Computed values

Be1 Cd1 P4 Si1 Sn1 (I-4, tetragonal) by LDA → hole conductivity effective mass (directional harmonic mean) 0.229 m0
Cd5 S2 Se2 Te1 (Cm, monoclinic) by PBEsol → transverse elastic wave velocity in the polycrystal 1.706 km s⁻¹, Debye temperature Θ_D from the average sound velocity 189.0 K
In5 Rh1 Sc1 (P4/mmm, tetragonal), Y_Sc, 1 in 4 by HSE06 → D(E) averaged from about 0.4 eV below to about 0.4 eV above E_F 0.276 states/eV per atom
Ag1 Cu2 Ni1 (I4/mmm, tetragonal) by PET-OMat-S (machine-learned potential) → lowest optical phonon frequency at Γ (imaginary shown as negative) 137.6 1/cm
B1 Pt1(10-10) slab (P-3m1, trigonal), 8.0 Å film by r2SCAN (remark: doubtful) → work function φ 5.36 eV
Hf5Ga6 (Cmmm) by PBEsol → D(E) averaged from about 0.4 eV below to about 0.4 eV above E_F 0.494 states/eV per atom
Pb2 S3 Se3 Sn4(110) slab (P2/m, monoclinic), 7.2 Å film by PBEsol → calculated minimum vertical band gap 0.556 eV
Ru1 Ta4 W1, (110)-cut slab, about 9 Å thick, with Co for the outermost Ru by r2SCAN → work function φ 4.49 eV
Ag1 Cl6 Li2 Tl1 (R3, rhombohedral), Sn_Tl, 1 in 4 by OFR2 (remark: doubtful: it includes the strain energy of another functional's geometry) → ΔE_sub -0.57 eV
B1 S1 Se1 (P-1, triclinic), Vac_Se×, 36-atom cell by DD-RSH-CAM → calculated largest eigenvalue gap in the neighborhood of the Fermi level 3.377 eV, calculated electronic gap between occupied and empty levels 3.377 eV
MnP-type RhAs(100) slab, 8.4 Å film by PBEsol → D(E) averaged from about 0.2 eV below to about 0.2 eV above E_F 0.653 states/eV per atom
Ag1 Br6 Na2 Sb1 (R3, rhombohedral), Na_i×, 30-atom cell by HSE06 (remark: doubtful: the run may have ended in a false, metastable or unconverged electronic or spin state) → calculated largest eigenvalue gap in the neighborhood of the Fermi level 2.609 eV